Simulation summary

formula	space group	functional	plasma frequency [eV]	rms Fermi velocity [×10⁵ m/s]	resistivity times mean free path [×10⁻¹⁶ Ω m²]	lowest plasma frequency [eV]	highest plasma frequency [eV]	resistivity times mean free path along best axis [×10⁻¹⁶ Ω m²]
ZrCuBi$_{2}$S$_{5}$	Cmc2$_{1}$, no. 36	r2SCAN+rVV10	1.87	3.62	55.1	0.93	2.75	26.4
MnNi3Ga2	P4/mmm	r²SCAN	4.93	4.90	10.5	2.66	5.74	7.84
In$_{6}$AuPd$_{5}$	Cmmm, no. 65	r²SCAN	6.95	10.4	11.0	6.64	7.39	9.96
Fe$_{3}$SrSi$_{2}$	P6$_{3}$/mmc, no. 194	r²SCAN	4.34	5.11	14.9	1.15	5.25	10.3
SnPt$_{2}$Te$_{3}$	P$\bar{3}$m1, no. 164	r2SCAN+rVV10	4.09	6.19	19.7	3.22	4.47	16.7
LaCu2Sb2O4S2	I4/mmm	r2SCAN+rVV10	1.79	2.84	46.5	0.48	2.17	32.3
Ir$_{4}$RhTi	Cmmm, no. 65	r²SCAN	5.44	4.32	8.06	3.99	6.15	6.62
Zn$_{2}$CuCa$_{6}$	Immm, no. 71	r²SCAN	2.40	3.04	28.7	2.16	2.78	24.0